formula & space group & case & method & result \\
\hline
epsilon-tellurium(IV) iodide & - & -1.2% (001) biaxial strain & rev-vdW-DF2 & electron effective mass 0.98 mₑ \\
Ga$_6$AlP$_6$As & R3m, No. 160 & - & HSE06 & volume 20.7 Å^3/atom \\
WMnSe$_4$ & C2/m, No. 12 & - & rev-vdW-DF2 & density of states N(E) averaged over approximately E$_F$ ± 0.2 eV 0.620 states/eV per atom; degree of spin polarisation around E$_F$ 1.57 %; maximum local spin moment 2.415 μ_B \\
V$_2$Ni & I4/mmm, No. 139 & - & LDA & volume 11.9 Å^3/atom \\